DFT results

near-interfacial V_O in an amorphous Al2O3/InGa3Zn2O8 bilayer, both layers amorphous, z = 3.9 Å into a-InGa3Zn2O8 (z = 0 at interface 2), bonding neighbors: 2 Ga, 1 Zn by hybrid DFT (HSE06) (remark: one site in one model; shallow levels aren't counted; a lower structure may be missing) -> equilibrium charge state for EF = E_VBM of a-InGa3Zn2O8 2 e, q at EF = E_CBM of amorphous InGa3Zn2O8 0.00 e
Pd at the Σ5 (210)[001] symmetric tilt grain boundary in fcc Cu, one solute atom per 0.86 nm² by DFT (r2SCAN) (remark: not checked against measurements) -> segregation energy to the free surface, referenced to a substitutional solute in bulk Cu, without solute migration to another surface site after cleavage (negative favours segregation) -0.06 eV